According to dielectric-dependent range-separated hybrid r2SCAN, an adatom of Hf on free-standing monolayer h-BN (remark: a charge is only barely stable) has a thermodynamically stable charge state with the Fermi level at mid-gap of 0.00 e, a most positive stable charge state of 2 e and a minimum stable defect charge q_min of -1 e.
According to dielectric-dependent range-separated hybrid r2SCAN, NH on S's site in free-standing monolayer 2H-MoS2 has a thermodynamically stable charge state with the Fermi level at mid-gap of 0.00 e and an only thermodynamically stable charge state of 0.00 e.